Calculated properties

At the r2SCAN molecular dynamics level, one impact of a neutral 25 eV Ne atom on Si(100)-(2×1) with F-saturated dimers (1 F on each dimer Si) (incident along the normal, aimed at a point 0.1 Å from the highest Si atom, on a line that passes 0.59 Å from F 1.5 Å above the top and 0.10 Å from Si at the top, slab at 0 K, depths below the host's highest atom, negative above it) (remark: one trajectory, not a mean) shows a substrate kinetic energy Ek at 0.8 fs of 0.00 eV, a substrate kinetic energy Ek at 5.1 fs of 0.00 eV, a substrate kinetic energy Ek at 9.3 fs of 0.14 eV, a substrate kinetic energy Ek at 13.4 fs of 5.32 eV, a substrate kinetic energy Ek at 15.9 fs of 12.03 eV and a substrate kinetic energy Ek at 23.6 fs of 16.65 eV.